First-principles data

## PbCdSSe (R3m)
PET-OMAD-S (machine-learned potential) results
G_VRH: 24.90 GPa
E_VRH: 65.97 GPa
elastic stiffness c11: 93.61 GPa
elastic stiffness c12: 48.01 GPa
elastic stiffness c13: 47.24 GPa
elastic stiffness c33: 91.84 GPa

## barium sulfide (P63/mmc), (11-20) surface, 6.6 Å thick film
MACE-MPA-0 (machine-learned potential) results
surface energy per unit area: 0.62 J/m^2

## K2TaNbO6 (P4/mmm)
HSE06 results
calculated energy band gap: 3.09 eV
measured: KTa0.5Nb0.5O3 (alloy): band gap 3.6 eV

## lanthanum tantalate (P2/c)
HSE06@PBE results
calculated energy band gap: 5.88 eV

## Ta2Mo (Fmmm), (0 0 1) surface, 6.8 Å thick film
SCAN results
work function: 4.75 eV

## 4H-silicon carbide, (10-10) surface, 10.7 Å thick hydrogen-passivated film
PBE results
calculated energy band gap: 2.58 eV
measured: bulk SiC (4H, P63mc): band gap 3.26 eV (300 K)

## NaAuSe (P63/mmc), (11-20) surface, 8.8 Å thick film
revPBE+D3 results
ionization potential (IP): 4.90 eV

## HfTiSiGe (Pmmm)
PBEsol results
density of states N(E) averaged over approximately E_F ± 0.4 eV: 0.590 states/eV per atom